Simulation summary

Task: estimate the r2SCAN on r2SCAN+rVV10 geometries result for a C atom (bonded to 3 H and C; one of 2 alike) of intact adsorbed HNEt2 on clean (111) surface of iridium (adsorbate coverage of 0.98 per nm²).
Answer: net Bader charge of the carbon atom in the ground state -0.04 e, Bader charge of C with the core hole (hole charge included) -1.11 e, ΔN_Bader of the adsorbate (core-hole state minus ground state, overestimates charge transfer) 0.35 and max–min spread in initial-state C 1s chemical shifts among like atoms 0.20 eV

Task: estimate the LAK with a full core hole on r2SCAN geometries result for a hydroxyl's O at interstitial H (charge +1) in a-InGaZnO4 (low density, 5.53 g/cc) (remark: such values missed their lab check; a learned potential made the glass; some sites aren't minima in HSE06; some sites include a lasting rearrangement of the glass).
Answer: highest of 37 site-resolved oxygen K-edge absorption centroids (taken from 528 to 548 eV, spectra broadened by 1 eV and calibrated to the experimental ZnO peak) 539.78 eV, dispersion (1 s.d.) of oxygen K-edge X-ray absorption centroids across 37 sites 0.23 eV, spectral centroid Ec of the O K-edge absorption over 528–548 eV at 1 eV broadening, calibrated using the measured ZnO peak and averaged over the 7 sites with 1 Ga + 2 Zn coordination 539.31 eV, spectral center of mass of the oxygen K-edge XAS within 528–548 eV, after 1 eV broadening and alignment to the measured ZnO peak, mean over the 6 oxygen sites 2-fold coordinated by indium 539.18 eV, spectral centroid Ec of the O K-edge absorption over 528–548 eV at 1 eV broadening, calibrated using the measured ZnO peak and averaged over the 5 sites with 2 In + 1 Zn coordination 539.28 eV and spectral center of mass of the oxygen K-edge XAS within 528–548 eV, after 1 eV broadening and alignment to the measured ZnO peak, mean over the 3 oxygen sites 3-fold coordinated by indium 539.41 eV

Q: What does r2SCAN on r2SCAN+rVV10 geometries give for a Cl atom (in Cl3Hf; bonded to Hf; Cl-Hf 2.29 Å) of the adsorbed product of the step HfCl4 → HfCl3* + Cl* on bare InAs(110) (coverage 0.64 per nm²) (remark: the product may have lower forms)?
A: The net Bader charge of the chlorine atom in the ground state is -0.56 e, the Bader charge of Cl with the core hole (hole charge included) is 0.11 e and the ΔN_Bader of the adsorbate (core-hole state minus ground state, overestimates charge transfer) is 0.37.

Q: What does optB88-vdW//rev-vdW-DF2 give for the reaction Ru(chd)(CO)3* → Ru(chd)(CO)2* + CO* on Al-terminated RuAl(100) precovered with 1.2 chd per nm² (1.61 nm² cell, chd: 1,3-cyclohexadiene) (remark: the same calculation in rev-vdW-DF2 missed its lab check on clean surfaces' barriers; the saddle has no imaginary mode on a rigid slab; DFT didn't follow the whole path)?
A: The activation barrier relative to the adsorbed reactant is 1.01 eV.

Q: What does r2SCAN+rVV10//rev-vdW-DF2 give for SiI3OC(CH3)(CHC(CH3)(O))* → SiI2OC(CH3)(CHC(CH3)(O))* + I* on Co/Si-terminated CoSi2(110) (remark: the same calculation in rev-vdW-DF2 missed its lab check; the saddle has no imaginary mode on a rigid slab)?
A: The apparent activation energy relative to the gas-phase reactant is -2.17 eV.

Q: What does transition-state theory on r2SCAN+rVV10 with PBEsol's prefactor give for Pd/Rh(111) (single adatom, B step, triangular microfacet) (remark: this method missed its lab check on barriers; the slab's magnetism may be an artefact; the prefactor is assumed, and may be tenfold off)?
A: The Γex per path for step descent at 25 °C is 440 s⁻¹, the Γex per path for step descent at 100 °C is 37000 s⁻¹, the Γex per path for step descent at 250 °C is 5.9e+06 s⁻¹ and the Γex per path for step descent at 400 °C is 9.6e+07 s⁻¹.

Q: What does HSE06 give for oxygen at the nitrogen position neighboring interstitial hydrogen (O_N–H_i) in h-boron nitride (P63/mmc) (at the measured lattice, charge +1, spin 1/2, about Cs symmetry, nucleus: B with 1 H at 1.35 Å, 2 N at 1.45 Å and 1 O at 1.55 Å, 1.35 Å from the atom with the most spin) (remark: in a test radical the isotropic part was over 25% off the all-electron value)?
A: The isotropic hyperfine parameter a for ¹¹B is 1.19 MHz and the b(¹¹B) (A∥ = a + 2b) is 12.7 MHz.

Task: estimate the LAK on r2SCAN geometries result for an O atom (bonded to 3 Ga; 3.07 Å from the defect) at an O vacancy (charge 0; the missing O was bonded to 2 In and 1 Ga; nearest metals In at 1.7 Å, In at 1.9 Å, Ga at 2.6 Å, Ga at 3.1 Å and Ga at 3.4 Å) in amorphous In-Ga-Zn oxide (In:Ga:Zn = 3:2:1) (remark: such values missed their lab check; a learned potential made the glass).
Answer: ¹⁷O NMR quadrupolar coupling parameter C_Q 4.76 MHz

Q: What does PBEsol on HSE06 geometries give for boron at the silicon position neighboring interstitial potassium (B_Si–K_i) in α-quartz silica (P3221) (charge +1, spin 1/2, about C1 symmetry, nucleus: K with 7 O at 2.44 to 2.93 Å, part of the defect, 2.44 Å from the atom with the most spin) (remark: the isotropic part lacks core polarization)?
A: The isotropic ³⁹K hyperfine coupling a is -1.44 MHz and the anisotropic ³⁹K hyperfine constant b (A∥ = a + 2b) is 0.11 MHz.

Q: What does HSE06 on r2SCAN geometries give for interstitial He at the 30° Shockley partial in Ge (Fd-3m) (Burgers vector 1/6⟨112⟩, line along ⟨110⟩, glide plane (111), core structure: glide set, with its core atoms paired along the line, one defect per 16.1 Å of line) (remark: not checked against measurements; an electronic state is unsure)?
A: The stable q (core site, EF − EV = Eg/2) is 0.00 e and the lowest-formation-energy charge state in the bulk crystal, EF at midgap is 0.00 e.

Task: estimate the r2SCAN+rVV10 result for a neutral Si atom on In's site in clean InSb (110) facet (A = 1.80 nm² per surface cell).
Answer: Bader partial charge on silicon in the outermost atomic layer 0.06 e, net Bader charge on the Si atom in the second atomic layer 0.16 e, Si Bader charge, third atomic layer 0.18 e, Bader charge of Si in layer 4 0.18 e and Bader atomic charge of Si in layer 6 0.18 e

Q: What does HSE06 ΔSCF on r2SCAN+rVV10 geometries give for an O atom (bonded to C and Hf; O-C 1.40 Å, O-Hf 1.93 Å) of intact adsorbed Hf(OiPr)4 on amorphous Al2O3 surface at a coverage of 7.2 OH per nm² (adsorbate coverage of 0.45 per nm²) (remark: not checked against measurements; one small patch, and a learned potential made the glass; the surface is metastable, as it has a lower form)?
A: The core-level O 1s binding-energy shift (relative to O bonded to C and Hf in gaseous Hf(OiPr)4) is -0.53 eV.

Task: estimate the harmonic transition-state theory on RPBE//rev-vdW-DF2 result for CH3CH2I(a) → CH2CH2I(a) + H(a) on the Ru(0001) surface with a preadsorbed fluorine density of 11.8 atoms/nm² (in-plane cell area 1.02 nm²) (remark: the barrier may be far too high, as the path may not begin at the reactant's lowest pose).
Answer: decadic logarithm of the forward rate coefficient in s⁻¹ at 200 °C -15.6, decadic logarithm of the forward rate coefficient in s⁻¹ at 300 °C -10.9, decadic logarithm of the forward rate coefficient in s⁻¹ at 400 °C -7.5, log10 of the reverse reaction rate per site in s⁻¹ at unit coverages and 300 °C 11.6 and common logarithm of the reaction probability per surface collision from the gas phase at 300 °C, layer blocking not included -26.0

Task: estimate the LAK on r2SCAN geometries result for a Zn atom (bonded to 5 O; 2.94 Å from the defect) at an O vacancy holding two H (charge +2; as one H on metal and a hydroxyl; the missing O was bonded to 4 Zn; nearest metals Zn at 1.8 Å, Zn at 1.9 Å, Zn at 2.1 Å, Zn at 2.4 Å and Zn at 3.4 Å) in amorphous Ga-Zn-O with Ga:Zn = 1:2 (remark: such values missed their lab check; a learned potential made the glass).
Answer: C_Q (e²qQ/h) of ⁶⁷Zn 13.4 MHz

Q: What does RPBE-D3(0) on r2SCAN+rVV10 geometries give for one H atom on free-standing graphene with a trivacancy (remark: barely checked against measurements)?
A: The binding energy at the most stable site (relative to the free atom, positive if bound) is 4.89 eV, the deepest-site energy with respect to half a H2 molecule is -2.61 eV and the relative stability vs an adatom on the pristine sheet at the deepest site (negative = more stable) is -4.06 eV.

Task: estimate the rev-vdW-DF2 result for an ordered monolayer of the phosphonic acid C2H7O3P (R-PO(OH)2 → RPO3H* + ½ H2, R = ethyl) on bare NiAl(110) (4.33 molecules per nm², 1 per cell) (remark: this kind of calculation missed its lab check).
Answer: monolayer thickness d between the uppermost atoms of the uncoated substrate and of the molecules, neglecting H 5.4 Å

Task: estimate the r2SCAN result for a Zn atom (bonded to 5 O; 3.49 Å from the defect) at interstitial H (charge -1; as a hydroxyl; nearest metals Ga at 2.6 Å, Ga at 2.6 Å, Ga at 2.8 Å, Ga at 3.4 Å and Zn at 3.4 Å) in amorphous phase of In-Ga-Zn-O with 2:3:1 cation stoichiometry (remark: not checked against measurements; a learned potential made the glass; it may ionize in a larger cell; metals trap two of the electrons, and in HSE06 such forms are almost never as stable as charge +1; without the cell's charged background, about 0.2 eV higher per unit of positive charge; with the core hole its sign may differ).
Answer: initial-state Zn 1s core-level shift (CLS) from the mean Zn binding energy in the defect-free film -0.39 eV and Zn 1s binding energy shift in the initial-state approximation, relative to the same atom without the defect 0.14 eV

Task: estimate the rev-vdW-DF2//r2SCAN+rVV10 result for the reaction H(surface) + HF(g) → F(surface) + H2(g) on diamond(111), with one H on each top C atom, after replacing 1.1 H per nm² by F (surface area of 0.88 nm² per cell) (remark: r2SCAN+rVV10 missed its lab check on metals).
Answer: average reaction energy from zero to this coverage 0.62 eV

Task: estimate the HSE06 result for beryllium at the gallium position neighboring a vacancy on the gallium sublattice (Be_Ga–V_Ga) in β-gallium oxide (C2/m) (charge -1, spin 1/2, on the Ga site with 4 O at a mean 1.84 Å and the Ga site with 6 O at a mean 2.00 Å, about C1 symmetry, nucleus: Ga with 5 O at 1.87 to 1.99 Å, part of the defect, 3.3 Å from the atom with the most spin) (remark: this charge is never the stable one; the ground state is unsure; the isotropic part lacks core polarization).
Answer: smallest-magnitude principal value of the ⁶⁹Ga hyperfine tensor -3.47 MHz, gallium-69 hyperfine parameter along the principal axis of second-strongest coupling -4.48 MHz and largest-magnitude principal value of the ⁶⁹Ga hyperfine tensor -4.61 MHz

Task: estimate the rev-vdW-DF2 result for adsorbed SiH2Cl on the silicon-terminated (111) surface of NiSi2 already bearing 7.8 CO per square nanometer (in-plane cell area 1.15 nm²) (remark: the surface itself rearranges; the layer rearranges into a lower form than its reference; the layer has a lower arrangement that the search missed; the layer is metastable).
Answer: shortest bond from adsorbate Si to surface Si 2.33 Å, Si–H bond length in the adsorbate 1.49 Å and Si–Cl bond length in the adsorbate 2.08 Å

Q: What does HSE06 give for Te on P's site next to a vacancy of P in zinc-blende GaP (F-43m) (charge +1, spin 1/2, about C1 symmetry, nucleus: P with 4 Ga at 2.33 to 2.37 Å, 2.37 Å from the atom with the most spin) (remark: this charge is never the stable one; the isotropic part lacks core polarization)?
A: The smallest-magnitude principal value of the ³¹P hyperfine tensor is 88.3 MHz, the ³¹P principal hyperfine coupling constant (intermediate in magnitude) is 91.7 MHz and the ³¹P principal hyperfine coupling constant (largest in magnitude) is 145 MHz.

Task: estimate the HSE06 on r2SCAN geometries result for an O atom (bonded to 2 In and 1 Ga; 3.52 Å from the defect) at interstitial H (charge +1; as a hydroxyl; nearest metals Zn at 2.2 Å, In at 2.4 Å, In at 2.6 Å, Ga at 2.6 Å and In at 2.9 Å) in amorphous phase of In-Ga-Zn-O with 3:1:1 cation stoichiometry (remark: such values missed their lab check; a learned potential made the glass).
Answer: ¹⁷O NMR quadrupolar coupling parameter C_Q 3.66 MHz

Q: What does transition-state theory with Eckart tunneling on PBE0-D3(BJ)//ωB97X-D3(BJ) give for the vapor-phase oxidative addition (OA) step Pt(CH2CHCH2)2 + HBr → PtH(CH2CHCH2)2Br (remark: the same calculation in ωB97M-V missed its lab check on rates; may be far slower at low pressure)?
A: The log10(k∞/cm³ molecule⁻¹ s⁻¹) at 100 °C is -19.5, the log10(k∞/cm³ molecule⁻¹ s⁻¹) at 200 °C is -18.1, the log10(k∞/cm³ molecule⁻¹ s⁻¹) at 300 °C is -17.2 and the log10(k∞/cm³ molecule⁻¹ s⁻¹) at 400 °C is -16.5.

Task: estimate the rev-vdW-DF2 result for chd adsorbed on Mo(110) precovered with 5.3 I per nm² (1.12 nm² cell, chd: 1,3-cyclohexadiene) (remark: the layer rearranges into a higher form than its reference, and a lower one may exist).
Answer: sum of net atomic Bader charges over the adsorbate -1.06 e, adsorption-induced work function change -0.15 eV and wavenumber of the stiffest harmonic adsorbate mode 3030 1/cm